PET-OMAD-S (machine-learned potential) gives a rhombohedral BZr2(11-20) slab (R3m) (t_film = 6.3 Å) (remark: doubtful: the cells may differ in a second way, such as a distortion that only some of them made, so their differences needn't come from the stated change) a surface formation energy of 2.06 J m-2.
r²SCAN+rVV10 predicts that a tetragonal MnMoNbTa(110) slab (P4mm) (t_film = 6.6 Å) has a theoretical band-gap energy of 0.00 eV.
hybrid DFT (HSE06) predicts that the (11-20) surface of MgHfSn2 (R-3m) (8.3 Å film) has an average DOS within approximately ±0.2 eV of the Fermi level of 0.399 states/eV per atom.
DFT-LDA predicts that a neutral Zr-on-Y antisite (6-fold site) in Y3Zr2N4 (P-3m1) (36-atom cell, from the pure elements) (remark: doubtful: it includes the strain energy of another functional's geometry) has an E_form of 0.32 eV.